Calculated properties

1. a-SiO₂ (4.1 OH/nm²), reaction O-H* + Ru(cymene)(chd) → O-Ru(cymene)(chd·H)* (Ru(cymene)(chd) = (1,3-cyclohexadiene)(p-cymene)ruthenium) at a full inhibitor layer of (dimethylamino)trimethylsilane (bound by SiMe3(NMe2) + H* → SiC3H9* + C2H7N; 2.8 per nm²), lateral cell area 1.45 nm², under 10 Pa of gas: transition-state theory on optB88-vdW//r²SCAN+rVV10 (remark: not checked against measurements; a spectator ligand has slipped on or left its metal; one patch of a glass that a learned potential made; the product can fall back, so it assumes a further step that takes 1 s; the slab has a lower form; with estimated vibrations) log10 of the site-normalized net reaction rate in s⁻¹ at 150 °C, with competing channels neglected -30.4, log10 of the site-normalized net reaction rate in s⁻¹ at 250 °C, with competing channels neglected -27.7, log10 of the site-normalized net reaction rate in s⁻¹ at 350 °C, with competing channels neglected -25.8